{"compound": "C interstitial near the nitrided SiO2/4H-SiC interface on the polar faces", "system": "0.6 Å into the amorphous SiO2 from interface 2, the C face, (000-1), of 4H-SiC against nitrided SiO2, bonded to 1 C + 3 Si at charge +2, bonded to 1 C + 2 Si at charge -4", "method": "DFT (r2SCAN)", "remark": "one site in one model; one charge is only metastable; includes a wider rearrangement of the stack; its depth differs with its charge; the same calculation in HSE06 missed its lab check", "+2/0 CTL referenced to the 4H-SiC VBM [eV]": -0.07, "+1/0 CTL referenced to the 4H-SiC VBM [eV]": -0.03}